Calculated properties

Formula  Symmetry  System  Theory  Computed band gap [eV]
Rh5Pd3Mo  Imm2  -  HSE06  0.00
ZnAg2Hf2F14  C2/m  at 7.5 GPa  r²SCAN50  3.04
K2NiF4-type ZrBa2O4  -  under uniaxial strain of +3% in the [001] direction, other dimensions fixed  WC  3.14
TiBr2I2  Cmmm  -  HSEsol  1.10